HSE06 predicts that Al1 Ba1 Ga1(11-20) (space group No. 187) (13.3 Å thick) (remark: doubtful: it includes the strain energy of another functional's geometry) has a surface formation energy of 0.9 J/m^2.
LAK predicts that Ta3Nb4C3N4 (space group P3m1) has an electronic DOS in a window of about ±0.4 eV centered on the Fermi energy of 0.449 states/eV per atom.
GW (G0W0@r²SCAN) gives Sb substituting for Bi in CsBiO2 (space group C2/c) (1 in 8) a computed widest DOS gap near the Fermi level EF of 3.760 eV and a computed HOMO-LUMO energy gap ΔEHL of 3.760 eV.
HSE06 gives Mo2 Ni1 Rh1 (space group No. 47) an electronic DOS in a window of about ±0.2 eV centered on the Fermi energy of 0.508 states/eV per atom and a mean Fermi velocity ⟨vF⟩ of 4.880 10⁵ m/s.
HSE06 predicts that Au1 Ba1 Pd2(11-20) (space group No. 166) (9.2 Å thick) has an electronic DOS in a window of about ±0.2 eV centered on the Fermi energy of 0.278 states/eV per atom.
PBEsol gives substitutional Sb on the Ge site (SbGe) in Ge2 Sn1 Zr5 (space group No. 69) (1 of 8 replaced) an electronic DOS in a window of about ±0.4 eV centered on the Fermi energy of 0.917 states/eV per atom.
HISS gives CoAlCl6 (space group C2) a computed electronic band gap of 4.1 eV.
N12-SX predicts that a two-dimensional structure of tellurium trioxide (space group No. 12) (1L) has a conduction band minimum below the vacuum level of 5.9 eV.
HSE06 predicts that the neutral Si self-interstitial (Si_i) in Ga4 Si1 Sr2 Zn3 (space group No. 115) (simulation box of 30 atoms) has an electronic DOS in a window of about ±0.4 eV centered on the Fermi energy of 0.242 states/eV per atom.
r²SCAN+rVV10 gives substitutional Rh on the Cu site (RhCu) in chalcopyrite copper gallium disulfide (space group No. 122) (1 of 8 replaced) a substitution energy E_sub of 1.8 eV.
HSE06 gives substitutional Se on the Sb site (SeSb) in ordered In0.2Ga0.8As0.8Sb0.2 (space group No. 44) (1 of 5 replaced) (remark: doubtful) a substitution energy E_sub of 0.1 eV.
PET-MAD-S 1.6 (machine-learned potential) gives Be1 Ge1 N2 (space group No. 33) a formation energy of -0.8 eV per atom.